pristine Co(0001), Ge atom (bonded to 4 Co of the surface) of reacted GeCl4 (split into Ge (on Co) and 4 × Cl (on Co)), θ = 1.19 nm⁻² by RPBE ΔSCF on r²SCAN+rVV10 geometries (remark: its lab check passed, but had no case like this; a 3p hole stands in for the 3d one; other products may be lower) → Ge 3d5/2 binding energy (referenced to the Fermi level, calibrated to one measured line) 28.65 eV
NF3 adsorbed on fluorinated β-Ga2O3(010), with 2.9 terminal F and 8.7 bridging F per nm², coverage 0.73 per nm², intact by ωB97M-V//r²SCAN+rVV10 (remark: not checked against measurements; the surface is metastable, as it has a lower form) → adsorption energy (negative if bound) -0.49 eV